Simulation summary

| crystal | symmetry | case | method | remark | result |
|---|---|---|---|---|---|
| WN | No. 221 | Znᵢ diffusion | DFT-r2SCAN | not checked against measurements | migration barrier (in all three dimensions) 5.31 eV; solution energy at the highest saddle (against bulk Zn) 6.86 eV |
| Ti₅Si₃ | No. 193 | Znᵢ diffusion | PBEsol on r²SCAN geometries | not checked against measurements | migration barrier (along [001]) 1.01 eV; upper bound on the migration barrier (in all three dimensions) 3.83 eV; solution energy at the highest saddle (against bulk Zn) 2.17 eV |
| the Al vacancy on Al-terminated D022 Al3Nb(110) | - | ideal cut, lowest-energy termination | DFT-r2SCAN | this method missed its lab check on pure metals' adatoms | migration barrier (along [-110]) 0.80 eV; activation energy of diffusion, formation plus migration (along [-110], stoichiometric crystal at 300 °C) 2.23 eV; migration barrier (across [-110]) 1.16 eV; activation energy of diffusion, formation plus migration (across [-110], stoichiometric crystal at 300 °C) 2.60 eV |
| TiN | No. 225 | vacancy-mediated migration of Cu, on N's site, paired with a vacancy of N | RPBE on r²SCAN geometries | not checked against measurements; activation energies built on it missed their lab check | migration barrier (in all three dimensions) 2.55 eV; top of the highest hop in which the guest moves (above the lowest guest-vacancy pair) 1.77 eV |
| the Al vacancy on Al/Cu-terminated C2/m CuAl(001) | - | ideal cut, lowest-energy termination, cell with β = 125° | DFT-PBEsol | the same calculation in r2SCAN missed its lab check on pure metals' adatoms; its lowest form is Cu vacancy plus Cu on Al's site | migration barrier (along [0-10]) 0.94 eV; activation energy of diffusion, formation plus migration (along [0-10], stoichiometric crystal at 300 °C) 1.88 eV; saddle-point energy relative to the unreconstructed defect (along [0-10]) 0.67 eV |
| α-Ti | - | vacancy-assisted diffusion of substitutional Al on Ti sites, path: the lowest for long-range travel within one plane | RPBE | - | migration barrier 0.87 eV |
| hexagonal La2O3 | P-3m1 | P migration by the interstitial mechanism, path: the lowest for long-range travel within one plane, charge -1 | DFT-PBEsol | not checked against measurements | migration barrier 0.98 eV; migration volume (positive if pressure raises the barrier) 0.9 Å³; slope of the migration barrier with tensile biaxial strain in the (001) plane 143 meV/%; slope of the migration barrier with tensile strain under uniaxial stress along [100] (minimum over orientations) -22 meV/%; slope of the migration barrier with tensile strain under uniaxial stress along [100] (maximum over orientations) 128 meV/% |
| NbN | No. 187 | vacancy-mediated migration of Mo, on Nb's site, paired with a vacancy of Nb | PBEsol on r²SCAN geometries | not checked against measurements; activation energies built on it missed their lab check | migration barrier (along [001]) 3.29 eV; upper bound on the migration barrier (in all three dimensions) 3.57 eV; top of the highest hop in which the guest moves (above the lowest guest-vacancy pair) 1.67 eV |
| CoSi2 | Fm-3m | Ru migration by the vacancy mechanism, on Co's site, paired with a vacancy of Co | PBEsol on r²SCAN geometries | not checked against measurements; an upper bound; activation energies built on it missed their lab check | migration barrier (in all three dimensions) 2.23 eV; top of the highest hop in which the guest moves (above the lowest guest-vacancy pair) 2.21 eV |
| vacancy on the bcc Mo(310) surface | - | ideal cut | DFT-PBEsol | the same calculation in r2SCAN missed its lab check on pure metals' adatoms | migration barrier (along [001]) 1.76 eV; activation energy of diffusion, formation plus migration (along [001]) 2.13 eV; migration barrier (across [001]) 2.21 eV; activation energy of diffusion, formation plus migration (across [001]) 2.59 eV |
| CaSi2 | R-3m | Ca on Si's site paired with one Si vacancy | DFT-r2SCAN | this method missed its lab check on diffusion in compounds; a lower path may exist | migration barrier (in the basal plane) 2.69 eV; activation energy of diffusion, formation plus migration (in the basal plane, stoichiometric crystal at 300 °C) 5.49 eV |
| ordered Hf₀.₅Zr₀.₅O₂ | No. 7 | Taᵢ diffusion, an ordered alloy, path: the lowest for long-range travel along one line, charge +2 | DFT-r2SCAN | not checked against measurements | migration barrier 2.58 eV |